* AgScSO5 (C2/c): r²SCAN average of the 2 shortest interatomic distances from the Sc site 1.973 Å